With SOGGA, we obtain for FrBiCl6 (R-3) (remark: doubtful) a static relative permittivity of 7.1.
With PBEsol, we obtain for Sr2Fe2OS2Cl2 (I4/mmm) (-2% uniaxial strain along [001]) an atomic volume of 18.3 Å³/atom.
With HSE06, we obtain for strontium phosphide (Sr₃P₂) (P-3m1, trigonal) a calculated smallest direct gap of 1.827 eV.
With PBEsol, we obtain for MgScPtRh (F-43m, cubic) an E_f of -0.92 eV per atom.
With HSE12s, we obtain for MgScAuCu (F-43m, cubic) (same cell size and shape as MgScIrCu) a density of states within about 0.2 eV of the Fermi energy of 0.450 states/eV per atom and a mean Fermi speed of 7.125 10⁵ m/s.
Calculations on wurtzite indium(III) arsenide with r2SCAN yield a modulus of rigidity (Hill average) of 28.37 GPa, a Young's modulus (Voigt–Reuss–Hill average) of 73.12 GPa, an elastic stiffness c11 of 99.01 GPa, an elastic stiffness c12 of 42.60 GPa, an elastic stiffness c13 of 30.23 GPa and an elastic stiffness c33 of 114.8 GPa. In the lab, InAs (F-43m) shows a shear modulus of 28 GPa and a Young's modulus of 74 GPa.
Calculations on Sn7Ge4Si (P3m1) (+2.4% biaxial strain in the (0001) plane) with r2SCAN yield a density of states within about 0.4 eV of the Fermi energy of 0.099 states/eV per atom, an energy relative to the unstrained structure of 11.26 meV per atom and a ⟨σ_∥⟩ (tension positive) of 2.438 GPa.
Calculations on GeSiC₂ (P-4m2, tetragonal) (biaxially strained by -1.2% in the (001) plane) with r2SCAN yield a unit-cell parameter a of 3.119 Å, a lattice parameter c of 4.492 Å, a density of 4.741 g/cm3, an average nearest-neighbor distance of 1.904 Å, a minimum first-shell distance around Si of 1.886 Å and a longest Si bond length in the first coordination shell of 1.886 Å.